When Lu2HfB6 [R-3m] is calculated with GGA-PBE (remark: doubtful: it includes the strain energy of another functional's geometry), the energy of mixing from LuB2 and HfB2 in the P6/mmm structure is -2.313 meV/atom. When rhombohedral Hf2LuB6 [R-3m] is calculated with GGA-PBE (remark: doubtful: it includes the strain energy of another functional's geometry), the energy of mixing from LuB2 and HfB2 in the P6/mmm structure is -14.61 meV/atom.